Calculated properties

| Compound | Space group | System | Functional | Result | expt. |
|---|---|---|---|---|---|
| hexagonal WC | P-6m2 | P substituting for C, 1 in 18 | DFT (PBEsol) | DOS within ~0.4 eV of E$_{F}$ 0.137 states/eV per atom | - |
| HfMoN2 | P-6m2 | (11-20) surface, 4.4 Å film | DFT (PBE) | surface energy σ 2.23 J/m^2 | - |
| SnGe$_{2}$Si$_{3}$N$_{8}$ | Pm | - | PET-OMAD-S (machine-learned potential) | ΔH$_{f}$ -0.58 eV atom⁻¹ | - |
| CaF$_{2}$(111) slab | Fm$\bar{3}$m | thickness t = 9.4 Å | DFT (PBE) | surface energy σ 0.37 J/m^2 | surface energy 0.45 J/m² (fluorite, single crystal, (111) face, cleavage) |